Calculated properties

Q: What does r2SCAN meta-GGA give for Sn at the Σ9 symmetric tilt grain boundary with [1-10] tilt axis and (221) habit plane in fcc Au (substituting for Au 1.8 Å from the boundary plane, one solute atom per 0.77 nm²) (remark: this method missed its lab check)?
A: The segregation energy from a substitutional site in bulk Au (negative if bound) is -0.25 eV.